Computed values

An O atom (bonded to 1 In and 3 Zn; 2.64 Å from the defect) at an O vacancy holding one H (charge -1; as H on metal; the missing O was bonded to 4 Zn; nearest metals Zn at 1.7 Å, Zn at 1.8 Å, Zn at 2.3 Å, Zn at 3.2 Å and Zn at 3.4 Å) in amorphous In-Zn oxide (In:Zn = 1:2) was studied in DFT-r2SCAN (remark: not checked against measurements; a learned potential made the glass; it may ionize in a larger cell; metals trap two of the electrons, and in HSE06 such forms are almost never as stable as charge +1; includes a lasting rearrangement of the glass; without the cell's charged background, about 0.2 eV higher per unit of positive charge; with the core hole its sign may differ), where its initial-state O 1s binding-energy shift (relative to its element's mean in the defect-free film) equals 0.17 eV and its initial-state O 1s binding-energy shift (relative to the same atom without the defect) equals 0.14 eV. Within DFT-r2SCAN, an O atom (bonded to 1 In and 2 Ga; 3.24 Å from the defect) at interstitial H (charge +1; as a hydroxyl; nearest metals Ga at 2.5 Å, Zn at 2.6 Å, Zn at 2.8 Å, In at 2.9 Å and In at 2.9 Å) in amorphous In-Ga-Zn oxide (In:Ga:Zn = 2:3:1) (remark: not checked against measurements; a learned potential made the glass; without the cell's charged background, about 0.2 eV higher per unit of positive charge; with the core hole its sign may differ) is found to have an initial-state O 1s binding-energy shift (relative to its element's mean in the defect-free film) of 0.11 eV and an initial-state O 1s binding-energy shift (relative to the same atom without the defect) of 0.02 eV. An O atom (bonded to 1 In, 1 Ga and 2 Zn; 2.64 Å from the defect) at an O vacancy holding two H (charge 0; as two H on metals; the missing O was bonded to 3 In and 1 Zn; nearest metals Zn at 2.3 Å, In at 2.3 Å, In at 2.4 Å, In at 2.5 Å and In at 3.0 Å) in amorphous indium gallium zinc oxide with an atomic ratio of In:Ga:Zn = 1:3:6 was studied in DFT-r2SCAN (remark: not checked against measurements; a learned potential made the glass; with the core hole its sign may differ), where its initial-state O 1s binding-energy shift (relative to its element's mean in the defect-free film) equals -0.01 eV and its initial-state O 1s binding-energy shift (relative to the same atom without the defect) equals -0.06 eV. An O atom (bonded to 1 In and 2 Ga; to 1 In and 3 Ga without the defect; 1.88 Å from the defect) at an O vacancy (charge +2; the missing O was bonded to 1 In and 2 Ga; nearest metals Ga at 2.0 Å, Ga at 2.3 Å, In at 2.5 Å, Ga at 2.9 Å and Ga at 3.1 Å) in amorphous In-Ga oxide (In:Ga = 1:2) was studied in DFT-r2SCAN (remark: not checked against measurements; a learned potential made the glass; without the cell's charged background, about 0.2 eV higher per unit of positive charge; with the core hole its sign may differ), where its initial-state O 1s binding-energy shift (relative to its element's mean in the defect-free film) equals 0.28 eV and its initial-state O 1s binding-energy shift (relative to the same atom without the defect) equals 0.19 eV. An O atom (bonded to 2 Ga and 1 Zn; 3.63 Å from the defect) at interstitial H (charge -1; as a hydroxyl; nearest metals In at 2.5 Å, Zn at 2.6 Å, In at 2.7 Å, In at 2.7 Å and Zn at 2.8 Å) in amorphous indium gallium zinc oxide with an atomic ratio of In:Ga:Zn = 1:2:1 was studied in DFT-r2SCAN (remark: not checked against measurements; a learned potential made the glass; it may ionize in a larger cell; metals trap two of the electrons, and in HSE06 such forms are almost never as stable as charge +1; includes a lasting rearrangement of the glass; without the cell's charged background, about 0.2 eV higher per unit of positive charge; with the core hole its sign may differ), where its initial-state O 1s binding-energy shift (relative to its element's mean in the defect-free film) equals 0.23 eV and its initial-state O 1s binding-energy shift (relative to the same atom without the defect) equals 0.00 eV. Within DFT-r2SCAN, an O atom (bonded to 1 In and 2 Ga; 3.48 Å from the defect) at an O vacancy (charge +2; the missing O was bonded to 3 Ga; nearest metals Ga at 1.7 Å, Ga at 2.1 Å, Ga at 2.2 Å, Ga at 2.5 Å and Ga at 3.3 Å) in amorphous In-Ga oxide (In:Ga = 1:5) (remark: not checked against measurements; a learned potential made the glass; without the cell's charged background, about 0.2 eV higher per unit of positive charge; with the core hole its sign may differ) is found to have an initial-state O 1s binding-energy shift (relative to its element's mean in the defect-free film) of 0.29 eV and an initial-state O 1s binding-energy shift (relative to the same atom without the defect) of -0.28 eV. An O atom (bonded to 3 In; 3.44 Å from the defect) at an O vacancy (charge +2; the missing O was bonded to 3 In; nearest metals In at 2.2 Å, In at 2.4 Å, In at 2.6 Å, In at 3.0 Å and In at 3.4 Å) in glassy In2O3 was studied in DFT-r2SCAN (remark: not checked against measurements; a learned potential made the glass; without the cell's charged background, about 0.2 eV higher per unit of positive charge; with the core hole its sign may differ), where its initial-state O 1s binding-energy shift (relative to its element's mean in the defect-free film) equals -0.25 eV and its initial-state O 1s binding-energy shift (relative to the same atom without the defect) equals -0.02 eV. An O atom (bonded to 3 Ga; 3.92 Å from the defect) at interstitial H (charge -1; as a hydroxyl; nearest metals Ga at 2.4 Å, Ga at 2.6 Å, Zn at 2.6 Å, Ga at 2.7 Å and Zn at 2.9 Å) in amorphous Ga-Zn-O with Ga:Zn = 5:1 was studied in DFT-r2SCAN (remark: not checked against measurements; a learned potential made the glass; metals trap two of the electrons; includes a lasting rearrangement of the glass; without the cell's charged background, about 0.2 eV higher per unit of positive charge; with the core hole its sign may differ), where its initial-state O 1s binding-energy shift (relative to its element's mean in the defect-free film) equals 0.39 eV and its initial-state O 1s binding-energy shift (relative to the same atom without the defect) equals -0.06 eV. An O atom (bonded to 3 In and 1 Zn; 3.76 Å from the defect) at interstitial H (charge -1; as a hydroxyl; nearest metals In at 2.4 Å, Zn at 2.4 Å, In at 2.5 Å, Ga at 2.6 Å and In at 3.1 Å) in amorphous In-Ga-Zn oxide (In:Ga:Zn = 3:2:1) was studied in DFT-r2SCAN (remark: not checked against measurements; a learned potential made the glass; metals trap two of the electrons, and in HSE06 such forms are almost never as stable as charge +1; without the cell's charged background, about 0.2 eV higher per unit of positive charge; with the core hole its sign may differ), where its initial-state O 1s binding-energy shift (relative to its element's mean in the defect-free film) equals -0.03 eV and its initial-state O 1s binding-energy shift (relative to the same atom without the defect) equals 0.20 eV. An O atom (bonded to 2 In and 1 Ga; 3.41 Å from the defect) at an O vacancy holding one H (charge -1; as H on metal; the missing O was bonded to 3 In and 1 Ga; nearest metals In at 2.1 Å, In at 2.2 Å, Ga at 2.5 Å, In at 2.7 Å and In at 3.6 Å) in amorphous In-Ga-O with In:Ga = 3:1 was studied in DFT-r2SCAN (remark: not checked against measurements; a learned potential made the glass; it may ionize in a larger cell; metals trap two of the electrons, and in HSE06 such forms are almost never as stable as charge +1; without the cell's charged background, about 0.2 eV higher per unit of positive charge; with the core hole its sign may differ), where its initial-state O 1s binding-energy shift (relative to its element's mean in the defect-free film) equals -0.27 eV and its initial-state O 1s binding-energy shift (relative to the same atom without the defect) equals -0.10 eV. Within DFT-r2SCAN, an O atom (bonded to 2 Ga and 1 Zn; 2.90 Å from the defect) at interstitial H (charge -1; as H on metal; nearest metals Ga at 1.6 Å, Ga at 2.5 Å, Zn at 2.7 Å, Ga at 2.8 Å and Zn at 3.0 Å) in amorphous Ga-Zn-O with Ga:Zn = 1:1 (remark: not checked against measurements; a learned potential made the glass; usually not the lowest form at this charge; includes a lasting rearrangement of the glass; without the cell's charged background, about 0.2 eV higher per unit of positive charge; with the core hole its sign may differ) is found to have an initial-state O 1s binding-energy shift (relative to its element's mean in the defect-free film) of -0.18 eV and an initial-state O 1s binding-energy shift (relative to the same atom without the defect) of 0.07 eV. An O atom (neighbours Zn at 1.99 Å (which has 4 O), Zn at 2.02 Å (4 O), Zn at 2.02 Å (4 O), In at 2.21 Å (5 O); 2.44 Å from the defect) at an O vacancy (charge +2; the missing O was bonded to 2 In and 2 Zn; nearest metals Zn at 2.0 Å, In at 2.4 Å, Zn at 2.6 Å, In at 2.9 Å and Zn at 3.3 Å) in amorphous In-Zn-O with In:Zn = 1:5 was studied in DFT-r2SCAN (remark: not checked against measurements; a learned potential made the glass; without the cell's charged background, about 0.2 eV higher per unit of positive charge; with the core hole its sign may differ), where its initial-state O 1s binding-energy shift (relative to its element's mean in the defect-free film) equals 0.36 eV and its initial-state O 1s binding-energy shift (relative to the same atom without the defect) equals 0.78 eV. An O atom (bonded to 1 Ga and 2 Zn; 2.63 Å from the defect) at an O vacancy (charge 0; the missing O was bonded to 3 Ga and 1 Zn; nearest metals Ga at 1.6 Å, Ga at 1.7 Å, Ga at 2.1 Å, Zn at 2.4 Å and Ga at 3.1 Å) in amorphous Ga-Zn-O with Ga:Zn = 1:2 was studied in DFT-r2SCAN (remark: not checked against measurements; a learned potential made the glass; with the core hole its sign may differ), where its initial-state O 1s binding-energy shift (relative to its element's mean in the defect-free film) equals -0.09 eV and its initial-state O 1s binding-energy shift (relative to the same atom without the defect) equals 0.29 eV. An O atom (bonded to 2 Ga and 1 Zn; 3.24 Å from the defect) at an O vacancy with two H 3.4 and 5.8 Å away (charge +2; as one H on metal and a hydroxyl; the missing O was bonded to 2 Ga and 1 Zn; the metals nearest to the vacant site are Ga at 1.7 Å, Ga at 2.0 Å, Zn at 2.2 Å, Ga at 3.3 Å and Zn at 3.4 Å) in amorphous Ga-Zn-O with Ga:Zn = 2:1 was studied in DFT-r2SCAN (remark: not checked against measurements; a learned potential made the glass; includes a lasting rearrangement of the glass; without the cell's charged background, about 0.2 eV higher per unit of positive charge; with the core hole its sign may differ), where its initial-state O 1s binding-energy shift (relative to its element's mean in the defect-free film) equals 0.18 eV and its initial-state O 1s binding-energy shift (relative to the same atom without the defect) equals 0.07 eV. Within DFT-r2SCAN, an O atom (bonded to 2 In and 2 Zn; 1.84 Å from the defect) at an O vacancy holding two H (charge +2; as one H on metal and a hydroxyl; the missing O was bonded to 2 In and 1 Zn; nearest metals Zn at 1.8 Å, In at 2.2 Å, In at 2.5 Å, In at 3.4 Å and In at 3.4 Å) in amorphous In-Zn-O with In:Zn = 5:1 (remark: not checked against measurements; a learned potential made the glass; without the cell's charged background, about 0.2 eV higher per unit of positive charge; with the core hole its sign may differ) is found to have an initial-state O 1s binding-energy shift (relative to its element's mean in the defect-free film) of 0.49 eV and an initial-state O 1s binding-energy shift (relative to the same atom without the defect) of 0.38 eV. Within DFT-r2SCAN, an O atom (bonded to 2 In and 2 Zn; 3.60 Å from the defect) at interstitial H (charge +1; as a hydroxyl; nearest metals Zn at 2.4 Å, In at 2.5 Å, Zn at 2.6 Å, Ga at 2.8 Å and Zn at 3.5 Å) in amorphous indium gallium zinc oxide with an atomic ratio of In:Ga:Zn = 1:3:2 (remark: not checked against measurements; a learned potential made the glass; without the cell's charged background, about 0.2 eV higher per unit of positive charge; with the core hole its sign may differ) is found to have an initial-state O 1s binding-energy shift (relative to its element's mean in the defect-free film) of -0.38 eV and an initial-state O 1s binding-energy shift (relative to the same atom without the defect) of 0.15 eV.